First-principles data

Cs2RbBiTe3 (P213), temperature: 300, mass of: Rb, mass: 132.9 by Boltzmann equation in r2SCAN+rVV10, with Rb's mass set to 132.9 → coherence fraction κ_C/(κ_P + κ_C) at 300 K from r2SCAN BTE calculations with one element's mass modified 60.83 %, four-phonon scattering fraction for heat-carrying modes at 300 K from the Boltzmann transport equation with r2SCAN and an altered atomic mass for one element 15.3 %, phonon MFP at 50% κ_L accumulation at 300 K from the r2SCAN BTE with the atomic mass of one element modified 5.3 nm, a-axis lattice thermal conductivity κ_lat at 300 K with mass substitution on one element (r2SCAN, phonon BTE) 0.15 W/mK, κ_l,b (300 K, BTE, r2SCAN, mass substitution on one element) 0.15 W/mK, c-axis lattice thermal conductivity at 300 K from the Boltzmann transport equation in r2SCAN with the atomic mass of one element altered 0.15 W/mK